Computed values

Calculations on MgHf2Nb (P4/mmm) with r²SCAN yield an ε″ (interband, 3 eV) of 15 and an ε″ (interband, 5 eV) of 11.

With r²SCAN, we obtain for MgNiPdGa (F-43m) an ε″ (interband, 0.5 eV) of 15, an ε″ (interband, 0.75 eV) of 5.7, an ε″ (interband, 1 eV) of 5.0, an ε″ (interband, 1.25 eV) of 6.9, an ε″ (interband, 1.5 eV) of 8.3 and an ε″ (interband, 2 eV) of 8.4.

With r²SCAN, we obtain for NaLaCu2P2 (P-3m1) an ε″ (interband, 0.5 eV) of 0.96, an ε″ (interband, 0.75 eV) of 1.0, an ε″ (interband, 1 eV) of 3.4, an ε″ (interband, 1.25 eV) of 4.7, an ε″ (interband, 1.5 eV) of 8.1 and an ε″ (interband, 2 eV) of 15.

Calculations on La2Ir4InSi3 (P-4m2) with r²SCAN yield an ε″ (interband, 3 eV) of 14 and an ε″ (interband, 5 eV) of 9.0.

With r²SCAN, we obtain for W2MoNiB3 (Cmcm) an ε″ (interband, 0.5 eV) of 59, an ε″ (interband, 0.75 eV) of 54, an ε″ (interband, 1 eV) of 47, an ε″ (interband, 1.25 eV) of 35, an ε″ (interband, 1.5 eV) of 29 and an ε″ (interband, 2 eV) of 28.

Calculations on Hf2Co3Ni (R-3m) with r²SCAN yield an ε″ (interband, 0.5 eV) of 54, an ε″ (interband, 0.75 eV) of 47, an ε″ (interband, 1 eV) of 49, an ε″ (interband, 1.25 eV) of 44, an ε″ (interband, 1.5 eV) of 38 and an ε″ (interband, 2 eV) of 31.

Calculations on HfTi5N5 (C2/m) with r²SCAN yield an ε″ (interband, 0.5 eV) of 78, an ε″ (interband, 0.75 eV) of 41, an ε″ (interband, 1 eV) of 36, an ε″ (interband, 1.25 eV) of 39, an ε″ (interband, 1.5 eV) of 32 and an ε″ (interband, 2 eV) of 17.

With r²SCAN, we obtain for Pd3Sn2Ge (P2_1/m) an ε″ (interband, 0.5 eV) of 73, an ε″ (interband, 0.75 eV) of 57, an ε″ (interband, 1 eV) of 41, an ε″ (interband, 1.25 eV) of 35, an ε″ (interband, 1.5 eV) of 30 and an ε″ (interband, 2 eV) of 25.

Calculations on La4AgAu3 (Pmm2) with r²SCAN yield an ε″ (interband, 0.5 eV) of 77, an ε″ (interband, 0.75 eV) of 46, an ε″ (interband, 1 eV) of 34, an ε″ (interband, 1.25 eV) of 28, an ε″ (interband, 1.5 eV) of 20 and an ε″ (interband, 2 eV) of 11.

Calculations on AuIn2 (Fm-3m) with r²SCAN yield an ε″ (interband, 3 eV) of 6.7 and an ε″ (interband, 5 eV) of 3.2.

Calculations on Sc4NiRh3 (P4/mmm) with r²SCAN yield an ε″ (interband, 0.5 eV) of 84, an ε″ (interband, 0.75 eV) of 49, an ε″ (interband, 1 eV) of 29, an ε″ (interband, 1.25 eV) of 21, an ε″ (interband, 1.5 eV) of 14 and an ε″ (interband, 2 eV) of 9.0.

Calculations on L10 PdAu (P4/mmm) with r²SCAN yield an ε″ (interband, 3 eV) of 12 and an ε″ (interband, 5 eV) of 5.0.

With r²SCAN, we obtain for CeMnNi4 (F-43m) an ε″ (interband, 0.5 eV) of 60, an ε″ (interband, 0.75 eV) of 58, an ε″ (interband, 1 eV) of 56, an ε″ (interband, 1.25 eV) of 49, an ε″ (interband, 1.5 eV) of 38 and an ε″ (interband, 2 eV) of 28.

With r²SCAN+rVV10, we obtain for In2Te3 (C2/m) an ε″ (interband, 0.5 eV) of 5.9, an ε″ (interband, 0.75 eV) of 4.8, an ε″ (interband, 1 eV) of 6.2, an ε″ (interband, 1.25 eV) of 6.6, an ε″ (interband, 1.5 eV) of 6.9 and an ε″ (interband, 2 eV) of 9.1.

With r²SCAN, we obtain for Ta2PdPt9 (P4/mmm) an ε″ (interband, 0.5 eV) of 44, an ε″ (interband, 0.75 eV) of 33, an ε″ (interband, 1 eV) of 44, an ε″ (interband, 1.25 eV) of 53, an ε″ (interband, 1.5 eV) of 47 and an ε″ (interband, 2 eV) of 38.

With r²SCAN, we obtain for Sr3Mg2In7 (R-3m) an ε″ (interband, 3 eV) of 9.4 and an ε″ (interband, 5 eV) of 3.1.

Calculations on SrRuPdAs2 (I-4m2) with r²SCAN yield an ε″ (interband, 3 eV) of 8.2 and an ε″ (interband, 5 eV) of 6.3.

Calculations on La2InSi2 (Pbam) with r²SCAN yield an ε″ (interband, 3 eV) of 13 and an ε″ (interband, 5 eV) of 7.9.

Calculations on Ca3RhGa3 (C2/m) with r²SCAN yield an ε″ (interband, 0.5 eV) of 55, an ε″ (interband, 0.75 eV) of 33, an ε″ (interband, 1 eV) of 24, an ε″ (interband, 1.25 eV) of 24, an ε″ (interband, 1.5 eV) of 23 and an ε″ (interband, 2 eV) of 14.

With r²SCAN, we obtain for Hf10Si7 (P-31m) an ε″ (interband, 0.5 eV) of 76, an ε″ (interband, 0.75 eV) of 41, an ε″ (interband, 1 eV) of 30, an ε″ (interband, 1.25 eV) of 25, an ε″ (interband, 1.5 eV) of 20 and an ε″ (interband, 2 eV) of 17.

Calculations on Zr3Ga3Al (C2/m) with r²SCAN yield an ε″ (interband, 0.5 eV) of 78, an ε″ (interband, 0.75 eV) of 40, an ε″ (interband, 1 eV) of 24, an ε″ (interband, 1.25 eV) of 22, an ε″ (interband, 1.5 eV) of 22 and an ε″ (interband, 2 eV) of 18.

With r²SCAN, we obtain for Hf6Ru5Ir (Immm) an ε″ (interband, 3 eV) of 16 and an ε″ (interband, 5 eV) of 13.

Calculations on Ca2Ag5Zn2 (P4/mmm) with r²SCAN yield an ε″ (interband, 0.5 eV) of 97, an ε″ (interband, 0.75 eV) of 56, an ε″ (interband, 1 eV) of 36, an ε″ (interband, 1.25 eV) of 19, an ε″ (interband, 1.5 eV) of 15 and an ε″ (interband, 2 eV) of 7.2.

Calculations on La2HgC2 (C2/c) with r²SCAN yield an ε″ (interband, 3 eV) of 3.9 and an ε″ (interband, 5 eV) of 6.1.

Calculations on Ba5Mg4Au4 (I4/m) with r²SCAN yield an ε″ (interband, 0.5 eV) of 63, an ε″ (interband, 0.75 eV) of 52, an ε″ (interband, 1 eV) of 35, an ε″ (interband, 1.25 eV) of 25, an ε″ (interband, 1.5 eV) of 22 and an ε″ (interband, 2 eV) of 11.

With r²SCAN, we obtain for Mg3PdAl3Si2 (P-62m) an ε″ (interband, 0.5 eV) of 8.2, an ε″ (interband, 0.75 eV) of 17, an ε″ (interband, 1 eV) of 13, an ε″ (interband, 1.25 eV) of 27, an ε″ (interband, 1.5 eV) of 33 and an ε″ (interband, 2 eV) of 34.

With r²SCAN, we obtain for La3Cu3Ga8 (Immm) an ε″ (interband, 3 eV) of 16 and an ε″ (interband, 5 eV) of 8.4.

Calculations on CaRhN (P4/mmm) with r²SCAN yield an ε″ (interband, 3 eV) of 4.2 and an ε″ (interband, 5 eV) of 2.9.

With r²SCAN, we obtain for MgGa (I4_1/a) an ε″ (interband, 3 eV) of 15 and an ε″ (interband, 5 eV) of 2.7.

Calculations on TiPdPtGa (F-43m) with r²SCAN yield an ε″ (interband, 3 eV) of 11 and an ε″ (interband, 5 eV) of 10.

With r²SCAN+rVV10, we obtain for InZrSe2 (P-3m1) an ε″ (interband, 3 eV) of 8.8 and an ε″ (interband, 5 eV) of 12.

With r²SCAN, we obtain for Ca4PdSn8 (Pmm2) an ε″ (interband, 3 eV) of 9.2 and an ε″ (interband, 5 eV) of 5.3.